DFT results

PET-OMat-S (machine-learned potential) predicts that Be1 Mn1 S2 (I-42d) (external pressure of 3 GPa) has a volume of 17.2 Å^3/atom.